DFT results

| crystal | system | theory | remark | infrared intensity (per cell, field normal to the surface) [km/mol] |
|---|---|---|---|---|
| α-cristobalite SiO2(101) slab bearing 4.9 single silanols (≡Si-OH) per square nanometer of surface | band of the rock of CH3 bonded to N (the 3rd highest in wavenumber of 3 such; 4 modes per cell) at the reacting site after the step O-SiMe3* + ZrCp(NMe2)3 → O-Zr(C5H5)(NMe2)2* + SiMe3(NMe2) (earlier: SiMe3(NMe2) binds at O-H and loses NMe2 as HNMe2), slab model with a cell area of 1.6 nm² | rev-vdW-DF2 | not checked against measurements; the product may have lower forms | 14 |